Simulation summary

CaSrO4 [#5]
functional: LDA
remark: doubtful: it includes the strain energy of another functional's geometry
enthalpy of formation: -2.28 eV/atom